DFT results

formula & case & functional & remark & energy relative to 0.125 rutile TiO2 + 0.875 rutile SnO2 [meV per formula unit] \\
\hline
rutile TiO2 with 7 Sn for Ti in 8 formula units & one quasi-random cell, stress-free & DFT (LDA) & not checked against measurements & 43.9 \\